Simulation summary

Within DFT-PBE, Ba (space group Fm-3m) is found to have a K_0 of 8 GPa. When Ba (Im-3m) is measured, the bulk modulus is 10.3 GPa (300 K).
TaWSe4 (space group Pmmn) (under uniaxial strain of +2% in the [001] direction, other dimensions fixed) was studied in PBE+D3(BJ), where its mean nearest-neighbour distance equals 2.560 Å, its shortest center-to-vertex distance in the Se coordination polyhedron equals 2.553 Å and its largest Se–ligand distance in the first coordination shell equals 2.607 Å.
In3GaAlP5 (space group R3m) was studied in DFT (r2SCAN), where its electron band mass equals 0.13 m0.
Within rev-vdW-DF2, an ultrathin sheet of GeSb2Se4 (remark: doubtful) is found to have an E_vac − E_VBM of 5.0 eV.